Computed values

rev-vdW-DF2 predicts that the band of the O-H stretch of OH bonded to Si (2 modes per cell) at the reacting site before the step O-H* + Si2Cl6 → O-Si(SiCl3)Cl2* + HCl (SiCl3 = trichlorosilyl) on a-SiO2 with 4.1 surface OH sites per nm² (1.5 nm² cell) (remark: such values missed their lab check in r2SCAN+rVV10; one small patch, and a learned potential made the glass) has a mean harmonic wavenumber weighted by IR intensity of 3716 cm-1. r2SCAN+rVV10 gives the etch step *MoCl2 + *Cl → MoCl3(g) (the Mo is an adatom, and takes Cl from the terrace) on Mo(110) whose terrace holds 3.6 Cl atoms per nm² (1.12 nm² cell) (remark: other bonds change too) a Mo-Cl separation at the saddle point (bond formed in the reaction) of 2.92 Å, a length of the shortest of 3 scissile Mo-Cl bonds in the transition-state geometry of 2.61 Å, a length of the longest of 3 scissile Mo-Cl bonds in the transition-state geometry of 4.22 Å and an ω_imag at the TS, lower bound on its absolute value of 103 cm-1. LAK on r2SCAN geometries predicts that an In atom (bonded to 5 O; 3.31 Å from the defect) at an O vacancy holding two H (charge +2; as one H on metal and a hydroxyl; the missing O was bonded to 1 Ga and 3 Zn; nearest metals Zn at 1.8 Å, Zn at 1.9 Å, Zn at 2.7 Å, Ga at 3.1 Å and In at 3.4 Å) in am-InGaZnO4 (remark: such values missed their lab check, which had only other elements; a learned potential made the glass; the sign means little, as η is near 1) has a C_Q(¹¹⁵In) of 95 MHz. DFT (r2SCAN) gives a Ga atom (neighbours O at 1.81, 1.82, 1.89 and 1.93 Å; nearest metal Ga at 2.98 Å; 4.7 Å from the defect) at an O vacancy (charge +1; the missing O was bonded to 2 Ga and 1 Zn; nearest metals Ga at 1.8 Å, Ga at 1.9 Å, Zn at 2.7 Å, Ga at 3.5 Å and Zn at 3.6 Å) in a-InGaZnO (In:Ga:Zn = 1:3:2) (remark: a learned potential made the glass; this form is never the stable one in HSE06) a s contribution to the local spin moment in the PAW sphere of 0.001 electrons, a p spin population ρ_p inside the atom's PAW sphere of 0.002 electrons and a local d spin magnetization in the PAW sphere of 0.001 electrons. r2SCAN+rVV10 predicts that the reaction Al-O + HF → Al-F + H-O of one molecule with one Al-O bond in Al2O3 in non-crystalline form (at one 1.74 Å bond picked as typical, with the attacked Al bonded to 4 O, and the leaving O to 3 Al at angles of 114° and 116° to the bond, before the molecule comes) (remark: a learned potential made the glass) has a Bader charge on Al at the site of attack of 2.48 e and a QTAIM charge of the leaving O atom of -1.67 e. transition-state theory on optB88-vdW//r2SCAN+rVV10 gives the reaction [C5H7O2]* + Mo(MeCp)(CO)2(NO) → [C5H7O2]Mo(MeCp)(CO)(NO)* + CO (Mo(MeCp)(CO)2(NO) = dicarbonyl(methylcyclopentadienyl)(nitrosyl)molybdenum) at a full inhibitor layer of acetylacetone (enol) (bound by Hacac + NH2* → C5H7O2* + NH3; 3.4 per nm²) on amorphous Si3N4 with 4.3 NH2 and 4.3 NH per nm² (1.16 nm² cell, gas at 10 Pa) (remark: not checked against measurements; from a constrained structure, not a true saddle; its edge-sharing tetrahedra may be unusually reactive; one patch of a glass that a learned potential made; the slab has a lower form; with estimated vibrations) an Arrhenius activation energy of the reaction from the adsorbed state at 250 °C of 1.60 eV, a log10 of the rate constant from the adsorbed state in s⁻¹ at 250 °C of -3.1, a log10(k_rev/s⁻¹) at 250 °C of 7.3 and a lg of the reactive collision probability at the surface at 250 °C of -14.2. r2SCAN+rVV10 gives one Ar atom in a-SiCN:H (39 at.% H, Si36N22C28H54) (at one cell's bottleneck, centred 2.02 Å from the nearest atom of the undisturbed glass, closest contact Ar to H 2.22 Å, at the transition state) (remark: the glass is a bond-switching model) a guest harm. vib. freq. (highest, glass fixed) of 190 cm-1 and a 2nd highest harmonic normal-mode frequency of the gas species with the glass network fixed of 140 cm-1. r2SCAN+rVV10 on rev-vdW-DF2 geometries predicts that an ordered monolayer of the carboxylic acid C12H24O3 (R-COOH → RCOO* + H*, R = 11-hydroxyundecyl, H* on a surface anion) on bare (111) surface of Cu2O (4.84 molecules per nm², 3 per cell) (remark: this kind of calculation missed its lab check; such changes were mostly too negative; a non-stoichiometric surface may be more stable; not every molecule is bonded to the surface; protons moved, so the layer isn't quite the equation's product; includes a rearrangement of the surface) has a work function shift relative to the uncoated surface, from the vacuum potential step in the absence of band bending of -1.06 eV.